Computed values

Crystal, Space group, Method, Calculated bandgap energy [eV]
NbSeBr2, C2/m, HSE06 hybrid DFT, 1.41
monoclinic Pb₂ZnTeO₆, "C2/m, #12", r2SCAN meta-GGA, 2.03